Computed values

Al5Ni2CoRu (space group Pmm2) / RPBE / electronic density of states near the Fermi level (within about 0.2 eV): 0.712 states/eV per atom / degree of spin polarisation around EF: -16.66 % / highest spin moment of any atom: 1.078 μB
L10 PdPt / PW91+SOC / electronic density of states near the Fermi level (within about 0.2 eV): 1.695 states/eV per atom
ordered Ta0.5Nb0.5O2 (space group Cmmm) / GGA-PBE / electronic density of states near the Fermi level (within about 0.2 eV): 0.486 states/eV per atom
gamma-titanium monohydride (space group P42/mmc) / PBE+rVV10L / electronic density of states near the Fermi level (within about 0.2 eV): 0.567 states/eV per atom
barium vanadium sulfide (space group P63/mmc), sheared by +1.5% between the [0001] and [1-100] axes / GGA-PBEsol / electronic density of states near the Fermi level (within about 0.2 eV): 0.721 states/eV per atom / degree of spin polarisation around EF: 81.46 % / highest spin moment of any atom: 0.719 μB / total energy per atom referenced to zero strain: 0.015 meV per atom / shear component of the stress tensor: 0.012 GPa
MoTaN2 (space group R-3m) / AM05 / electronic density of states near the Fermi level (within about 0.2 eV): 0.659 states/eV per atom / average vF: 5.654 10⁵ m/s
MoTaS2Se2 (space group P3m1), P = 1.5 GPa / r²SCAN / electronic density of states near the Fermi level (within about 0.2 eV): 0.414 states/eV per atom
Mn2GaAl2Ge (space group P4mm), -1.6% biaxial strain in the (001) plane / DFT-LDA / electronic density of states near the Fermi level (within about 0.2 eV): 0.327 states/eV per atom / degree of spin polarisation around EF: -0.81 % / highest spin moment of any atom: 2.229 μB
AuNiBi2 (space group P-3m1), on the lattice of PdNiBi2 / r²SCAN / electronic density of states near the Fermi level (within about 0.2 eV): 0.400 states/eV per atom / average vF: 7.259 10⁵ m/s
HfSrP2 (space group R-3m), P = 2 GPa / revPBE / electronic density of states near the Fermi level (within about 0.2 eV): 0.136 states/eV per atom
Au2Sc (space group P6/mmm), P = 3 GPa / LDA+U / electronic density of states near the Fermi level (within about 0.2 eV): 0.857 states/eV per atom / average vF: 3.948 10⁵ m/s
WHfN2 (space group P-6m2) / GGA-PBEsol / electronic density of states near the Fermi level (within about 0.2 eV): 0.327 states/eV per atom / average vF: 2.781 10⁵ m/s
TaTiGe2Si2 (space group F222), sheared by +4.5% between the [010] and [001] axes / GGA-PBEsol / electronic density of states near the Fermi level (within about 0.2 eV): 0.285 states/eV per atom / total energy per atom referenced to zero strain: 8.256 meV per atom / shear component of the stress tensor: 3.953 GPa
VSSe (space group P3m1) / DFT-LDA / electronic density of states near the Fermi level (within about 0.2 eV): 0.738 states/eV per atom / highest spin moment of any atom: 0.000 μB
orthorhombic NiGe (space group Pnma), -0.75% biaxial strain in the (001) plane / GGA-PBE / electronic density of states near the Fermi level (within about 0.2 eV): 0.304 states/eV per atom / total energy per atom referenced to zero strain: 1.309 meV per atom / average in-plane stress (σxx + σyy)/2 (tensile > 0): -1.827 GPa
HfWZn6 (space group P4/mmm) / r²SCAN / electronic density of states near the Fermi level (within about 0.2 eV): 0.263 states/eV per atom
MoGeSi (space group Fdd2) / BLYP / electronic density of states near the Fermi level (within about 0.2 eV): 0.294 states/eV per atom
AlB2-type hafnium diboride, uniaxially strained by +1.6% along [0001] / GGA-PBEsol / electronic density of states near the Fermi level (within about 0.2 eV): 0.099 states/eV per atom / total energy per atom referenced to zero strain: 3.019 meV per atom / uniaxial stress (+ tensile, − compressive): 6.449 GPa
FeB-type NiY (space group Pnma), sheared by +1.12% between the [010] and [001] axes / GGA-PBE / electronic density of states near the Fermi level (within about 0.2 eV): 0.751 states/eV per atom / total energy per atom referenced to zero strain: 0.234 meV per atom / shear component of the stress tensor: 0.421 GPa
Pb2NbZrO6 (space group P4/mmm) / r²SCAN / electronic density of states near the Fermi level (within about 0.2 eV): 0.367 states/eV per atom
HfTa2ZrSi4 (space group Pmm2), -1% biaxial strain in the (001) plane / GGA-PBE / electronic density of states near the Fermi level (within about 0.2 eV): 0.520 states/eV per atom / average in-plane stress (σxx + σyy)/2 (tensile > 0): -1.658 GPa
MoTi4N5 (space group R-3m), uniaxially strained by -3% along [0001] / GGA-PBEsol / electronic density of states near the Fermi level (within about 0.2 eV): 0.435 states/eV per atom / total energy per atom referenced to zero strain: 9.816 meV per atom / uniaxial stress (+ tensile, − compressive): -10.80 GPa
TaNb3C2N2 (space group I4/mmm) / SCAN / electronic density of states near the Fermi level (within about 0.2 eV): 0.405 states/eV per atom
gamma-CuTi (space group P4/nmm), P = 4 GPa / rev-vdW-DF2 / electronic density of states near the Fermi level (within about 0.2 eV): 0.601 states/eV per atom / average vF: 3.821 10⁵ m/s
NiPtCoFe3 (space group P3m1), ε_biax = -2.25% in the (0001) plane / GGA-PBEsol / electronic density of states near the Fermi level (within about 0.2 eV): 1.093 states/eV per atom / degree of spin polarisation around EF: 9.64 % / highest spin moment of any atom: 2.433 μB
PdZrSe4 (space group P2/m), uniaxially strained by +2.4% along [001] / rev-vdW-DF2 / electronic density of states near the Fermi level (within about 0.2 eV): 0.287 states/eV per atom / total energy per atom referenced to zero strain: 1.860 meV per atom / uniaxial stress (+ tensile, − compressive): 1.208 GPa
B2 RuGa (space group Pm-3m) / GGA-PBEsol / electronic density of states near the Fermi level (within about 0.2 eV): 0.890 states/eV per atom / average vF: 4.819 10⁵ m/s / Voigt–Reuss–Hill shear modulus: 103.0 GPa / Young's modulus E in the Hill approximation: 268.7 GPa / stiffness matrix element C11: 330.9 GPa / stiffness matrix element C12: 176.8 GPa
ordered Cd0.5Hg0.5Se (space group P4/mmm) / r²SCAN / electronic density of states near the Fermi level (within about 0.2 eV): 0.298 states/eV per atom / average vF: 5.295 10⁵ m/s
AlAuK2I6 (space group P4/mmm), P = 6 GPa / revTPSS / electronic density of states near the Fermi level (within about 0.2 eV): 0.088 states/eV per atom
TaHfN2 (space group P-6m2), P = 6 GPa / rSCAN / electronic density of states near the Fermi level (within about 0.2 eV): 0.308 states/eV per atom / average vF: 5.072 10⁵ m/s
NbZrHf2N4 (space group Cmmm), uniaxially strained by -3% along [001] / GGA-PBE / electronic density of states near the Fermi level (within about 0.2 eV): 0.352 states/eV per atom
TlMgGe (space group P63mc) / GGA-PBEsol / electronic density of states near the Fermi level (within about 0.2 eV): 0.438 states/eV per atom